CNH2 adsorbed on N/Ti-terminated TiN(100) by rev-vdW-DF2 -> net Bader charge on the adsorbate 0.03 e, work function change on adsorption (one adsorbate per 1.07 nm²) -0.30 eV, highest harmonic wavenumber of the adsorbate 3479 cm-1
SiH3SiH2 adsorbed on Ni/Si-terminated NiSi(111) by rev-vdW-DF2 -> net Bader charge on the adsorbate 0.05 e, work function change on adsorption (one adsorbate per 1.16 nm²) -0.09 eV, highest harmonic wavenumber of the adsorbate 2150 cm-1
CH3C(C)CHC(C)CH3 adsorbed on Ru(0001) precovered with 9.8 O per nm², 1.02 nm² cell by rev-vdW-DF2 -> net Bader charge on the adsorbate -0.45 e, work function change on adsorption -1.38 eV, highest harmonic wavenumber of the adsorbate 3067 cm-1
EtSH adsorbed on Si(100)-(2×1), with one H on each dimer atom, intact molecule, surface coverage 0.85 nm^-2 by r²SCAN+rVV10 -> net Bader charge on the adsorbate 0.00 e, vacuum level shift on adsorption -0.34 eV
benzaldehyde adsorbed on bare α-MoO3(010), intact molecule, surface coverage 0.77 nm^-2 by r²SCAN+rVV10 -> net Bader charge on the adsorbate 0.04 e, vacuum level shift on adsorption -1.09 eV
Hf(HBr)NBr3 adsorbed on the Hf/N-terminated HfN(100) surface by rev-vdW-DF2 (remark: the program warned about an electronic state) -> net Bader charge on the adsorbate -1.40 e, work function change on adsorption (one adsorbate per 1.03 nm²) 0.57 eV, highest harmonic wavenumber of the adsorbate 2463 cm-1
Sb(OEt)3 adsorbed on bare Cu(111), intact molecule, surface coverage 0.67 nm^-2 by r²SCAN+rVV10 (remark: partly dissociated, with a bond stretched by over 18%) -> net Bader charge on the adsorbate -0.67 e, work function change on adsorption -0.91 eV
acetic acid adsorbed on amorphous SiO2 with 2.1 OSiMe3 and 2.1 OH per nm², coverage 0.69 per nm², intact by r²SCAN+rVV10 (remark: one small patch, and a learned potential made the glass; the surface is metastable, as it has a lower form; at best metastable, as a reacted form is lower in r2SCAN+rVV10) -> net Bader charge on the adsorbate 0.01 e, vacuum level shift on adsorption -0.18 eV